First-principles data

Ca3IrC4 (C2/m)
functional: r²SCAN
colour CIELAB (L*): 62
colour CIELAB (a*): 4
colour CIELAB (b*): -5
colour CIELAB (C*): 6